hybrid DFT (HSE06) run on β-gallium(III) oxide, tin substituting for gallium paired with calcium substituting for gallium, charge +1, spin 1/2, on the Ga site with 6 O at a mean 2.00 Å and the Ga site with 6 O at a mean 2.00 Å, about C1 symmetry, nucleus: Ga with 6 O at 1.93 to 2.06 Å, 2.06 Å from the atom with the most spin (remark: the isotropic part lacks core polarization) finished: isotropic ⁶⁹Ga hyperfine coupling a = -45.4 MHz, axial ⁶⁹Ga hyperfine coupling b (A∥ = a + 2b) = -0.56 MHz
PBEsol on HSE06 geometries run on gallium(III) nitride, rhenium substituting for gallium, charge +1, spin 1/2, about Cs symmetry, nucleus: Ga with 4 N at 1.93 to 1.97 Å, 3.15 Å from the atom with the most spin (remark: the isotropic part lacks core polarization) finished: isotropic ⁶⁹Ga hyperfine coupling a = -10.0 MHz, axial ⁶⁹Ga hyperfine coupling b (A∥ = a + 2b) = 0.48 MHz
PBEsol on HSE06 geometries run on zinc-blende GaAs (F-43m), O on As's site next to Si on As's site, charge -1, spin 1/2, about C1 symmetry, nucleus: Ga with 4 As at 2.45 to 2.46 Å, 4.05 Å from the atom with the most spin, the lower in isotropic coupling's size of 2 such (remark: this charge is never the stable one; the isotropic part lacks core polarization) finished: isotropic ⁶⁹Ga hyperfine coupling a = 88.8 MHz, axial ⁶⁹Ga hyperfine coupling b (A∥ = a + 2b) = 4.67 MHz